DFT results

At the SevenNet-0 (machine-learned potential) level, HfTaSi2C4 (P3m1) shows an elastic stiffness c44 of 45.00 GPa and a VRH Poisson's ratio of 0.361.
At the SevenNet-0 (machine-learned potential) level, Cu5SnSi (P4/mmm) shows an elastic stiffness c44 of 16.39 GPa, a VRH Poisson's ratio of 0.418, a speed of sound (longitudinal, polycrystalline) of 4.096 km s⁻¹, a transverse elastic wave velocity in the polycrystal of 1.535 km s⁻¹ and a Debye temperature from elastic constants of 213.8 K.
At the PBEsol level, rhombohedral LiAuH2 (R-3m) shows an elastic stiffness c44 of 21.90 GPa, a VRH Poisson's ratio of 0.283, a speed of sound (longitudinal, polycrystalline) of 2.914 km s⁻¹, a transverse elastic wave velocity in the polycrystal of 1.603 km s⁻¹ and a Debye temperature from elastic constants of 246.5 K.
At the PET-OMAD-S (machine-learned potential) level, rhombohedral La2PbSnO6 (R-3) shows an elastic stiffness c44 of 27.10 GPa, a VRH Poisson's ratio of 0.350, a speed of sound (longitudinal, polycrystalline) of 4.392 km s⁻¹, a transverse elastic wave velocity in the polycrystal of 2.109 km s⁻¹ and a Debye temperature from elastic constants of 276.7 K.